Computed values

Formula & Functional & Energy from the start [eV] \\
\hline
Si: the Si(001) surface with 1 P and 1 H added, structure 7b3979 & DFT-r2SCAN & -0.66 \\
MoS2: monolayer MoS2 with 1 C added and 2 S removed, structure e6fe27 & PBEsol & 0.09 \\
Al2O3: α-Al2O3 with 1 Mg and 2 H added, and 1 Al removed, in charge state +1, structure eb7d6f & PBEsol & -0.28 \\
Ge: germanium with 1 O, 2 P and 1 H added, and 2 Ge removed, in charge state +1, structure 7e85d5 & DFT-r2SCAN & -0.10 \\
HfO2: monoclinic HfO2 with 1 Mg and 1 O added, in charge state +2, structure 15276b & PBEsol & 1.51 \\
4H-SiC + 1 B + 1 N − 1 C (config. 741873) & DFT-r2SCAN & -3.90 \\
Ru: the Ru(0001) surface with 1 O and 2 H added, structure 32d49c & PBEsol & -1.33 \\
Cu: the Cu(111) surface with 1 O and 1 Si added, structure 59f825 & PBEsol & -0.27 \\
GaN: the GaN(10−10) surface with 1 B and 2 O added, and 1 N removed, structure 639c43 & PBEsol & -5.12 \\
SiO2: α-quartz with 1 C, 2 O and 1 H added, and 1 Si removed, in charge state +1, structure 64fe17 & PBEsol & -0.38 \\
m-ZrO2 with 2 Al and 1 O added and 2 Zr removed (q = −1, structure 113915) & PBEsol & 0.07 \\
CdTe: CdTe with 1 In and 1 P added, and 1 Cd and 2 Te removed, in charge state −2, structure 5e9b67 & PBEsol & 0.27 \\
AlN: AlN with 3 N, 1 Sc and 1 Si added, and 2 Al removed, in charge state +1, structure 7dca50 & DFT-r2SCAN & 0.17 \\
BN: monolayer hexagonal BN with 1 C and 1 O added, and 3 B removed, structure 5c03ec & PBEsol & -9.69 \\